According to MACE-MPA-0 (machine-learned potential), LaNaO2 [No. 141] has a lowest optical phonon at the zone centre (negative if imaginary) of 85.05 cm⁻¹.